Simulation summary

Q: What does GGA-PBEsol give for CdHg5S4Te2 (space group P3m1) (+3% uniaxial strain along [11-20], other dimensions held)?
A: The calculated bandgap energy is 0.00 eV.

Q: What does HSE06 give for AgHg2ScSe3S (space group Cm)?
A: The calculated bandgap energy is 1.52 eV.

Q: What does HSE06 give for RbPCl3F (space group P1) (on the lattice of RbAsCl3F)?
A: The calculated bandgap energy is 4.99 eV.

Q: What does HSE06 give for RaCaSe2 (space group R-3m) (on the lattice of RaPbSe2)?
A: The calculated bandgap energy is 2.90 eV.